reaction MoH2(EtCp)2(g) + 4 CH3CH2OH(g) → Mo(s) + 4 CH3CHO(g) + 7 C2H4(g) | CCSD(T) with measured sublimation enthalpies | reaction enthalpy at 298 K 5.08 eV
reaction Ru(Me-amd)2(CO)2(g) + 4 HCOOH(g) → Ru(s) + 4 HCN(g) + 10 CO(g) + 11 H2(g), Me-amd: N,N'-dimethylacetamidinate | ωB97M-V with measured sublimation enthalpies (remark: this method missed its lab check) | reaction enthalpy at 298 K 12.93 eV